Formula  Symmetry  Functional  Shear modulus [GPa]  Young's modulus [GPa]
Lu7BiO12  C2/c  DFT (r2SCAN)  69  180
Ti2ZnAl  P4/mmm, #123  DFT (PBEsol)  61  156
Y2N  R-3m, #166  DFT (r2SCAN)  31  82
AgAuSe  C2/m, #12  DFT (r2SCAN)  8  22
betaII-Li2FeSiO4  -  r2SCAN+U  48  124
MgZnAl4O8  R-3m  DFT (r2SCAN)  109  277
Ba2Ta4Nb3O8S2  I4/mmm, #139  DFT (r2SCAN)  84  209
c-Hf3N4  -  DFT (r2SCAN)  117  298
C4N5S3  P2_1/c, #14  r2SCAN+rVV10  12  30
HfTiFe2  Fm-3m  DFT (r2SCAN)  104  265
skutterudite IrSb3  -  r2SCAN+rVV10  70  173
Li3Mg2Be2Al3S10  P2_1, #4  DFT (r2SCAN)  27  70